First-principles data

1. WMoO6 (P4/mmm), under an applied pressure of 5 GPa: SCAN calculated band gap 0.20 eV
2. WSeTe, nanosheet, in-plane εxx = εyy = +2%: PBE (remark: without LO-TO splitting) top optical phonon 267 cm⁻¹